Computed values

ordered NiGe0.125Si0.875 (Pm, #6) / SevenNet-0 (machine-learned potential) / ΔH_f -0.49 eV atom⁻¹
AlGaAsSb (R3m, #160) / r²SCAN (remark: doubtful: it includes the strain energy of another functional's geometry) / ΔH_f -0.37 eV atom⁻¹
Bi2SnMg (R3m, #160) / LDA+SOC (remark: doubtful: it includes the strain energy of another functional's geometry) / ΔH_f 0.01 eV atom⁻¹
HfSiO4 (P2, #3) / GGA-PBE (remark: doubtful) / ΔH_f -3.06 eV atom⁻¹ [measured: HfSiO4 (hafnon (zircon structure), I41/amd): formation enthalpy = -2050.6 kJ/mol (298 K, drop solution calorimetry)]
Ti2Al3N3O4 (I-4m2, #119) / SevenNet-l3i5 (machine-learned potential) / ΔH_f -1.44 eV atom⁻¹
Mo2TiSi6 (C222, #21) / GGA-PBEsol / ΔH_f -0.61 eV atom⁻¹
GaZnHgSb2 (P2/m, #10) / DFT-LDA / ΔH_f 0.17 eV atom⁻¹
BeGeSb2 (P3m1) / GGA-PBEsol / ΔH_f 0.12 eV atom⁻¹